Calculated properties

MACE-MPA-0 (machine-learned potential) gives O6SnSr2Zr in Fm-3m, #225 (same cell size and shape as Ba2ZrSnO6) a modulus of rigidity (Hill average) of 75.22 GPa, a Hill-averaged Young's modulus of 186.0 GPa, a C11 of 231.4 GPa, a C12 of 60.84 GPa, a C44 of 69.16 GPa and a Poisson's ratio (Hill) of 0.237.

PET-OMAD-S (machine-learned potential) predicts that Cd2HgSeTe2 in I-4m2, #119 has a modulus of rigidity (Hill average) of 12.32 GPa, a Hill-averaged Young's modulus of 33.76 GPa, a C11 of 64.89 GPa, a C12 of 26.72 GPa, a C13 of 38.70 GPa and a C33 of 50.78 GPa.